DFT results

When the band of the Si-H stretch of SiH bonded to three Si (2 modes per cell) at the reacting site before the step BH3(g) + H* → BH2* + H2(g) (at a surface Si atom) on Si(001)-(2×1):H surface (2.4 nm² cell) is calculated with r²SCAN+rVV10, the intensity-weighted band center in the harmonic approximation is 2154 cm^-1, the Morse-corrected vibrational frequency is 2073 cm^-1 and the harmonic wavenumber after deuteration (H → D) is 1549 cm^-1.

When the band of the O-H stretch of weakly hydrogen-bonded OH bonded to Si (3 modes per cell) at the reacting site before the step O-H* + Hf(OMe)4 → O-Hf(OMe)3* + MeOH on α-cristobalite SiO2(101) with a single-silanol density of 4.9 nm⁻² (1.6 nm² cell) is calculated with DFT (PBEsol) (remark: such values missed their lab check in r2SCAN+rVV10), the intensity-weighted band center in the harmonic approximation is 3490 cm^-1.

When the Ga–O complex (Ga_Al–O_i) in α-Al2O3 in R-3c, No. 167 (charge 0, C1 symmetry, local vibrational mode: the only one, mainly a stretch of O-O) is calculated with PBEsol at r²SCAN's lattice (remark: its lab check passed, but had no case like this), the ω_harm is 984 cm^-1.

When gaseous BH2Br (name: bromoborane) is calculated with ωB97X-D3(BJ), the ω_harm (mode 1 of 6, numbered by increasing wavenumber) is 707 cm^-1, the ω_harm (mode 2 of 6, numbered by increasing wavenumber) is 823 cm^-1, the ω_harm (mode 3 of 6, numbered by increasing wavenumber) is 982 cm^-1, the ω_harm (mode 4 of 6, numbered by increasing wavenumber) is 1214 cm^-1, the ω_harm (mode 5 of 6, numbered by increasing wavenumber) is 2636 cm^-1 and the ω_harm (mode 6 of 6, numbered by increasing wavenumber) is 2755 cm^-1.